DFT results

DFT (LDA) run on KAu5 (P6/mmm) (remark: without LO-TO splitting) finished: highest zone-center phonon = 185 cm⁻¹